DFT results

With r2SCAN meta-GGA, we obtain for Ga diffusing interstitially in TiSi2 (space group Cmcm, #63) (a < c < b) a Ga magnetic moment in the lowest-energy configuration of 0 Bohr magnetons, a ΔV_rel (ground state) of 22.6 Å3, a shortest Ga-Si distance in the lowest-energy state of 2.33 angstrom and a shortest Ga-Ti distance in the lowest-energy state of 2.54 angstrom.

Calculations on vacancy-mediated Ga diffusion in Hf (space group P63/mmc, #194) (replacing hafnium, with a hafnium-site vacancy as its partner) with r2SCAN meta-GGA yield a local magnetic moment on Ga in the transition state of 0 Bohr magnetons, a defect relaxation volume in the saddle-point configuration of -17.0 Å3 and a d_min(Ga-Hf) at the TS of 2.80 angstrom.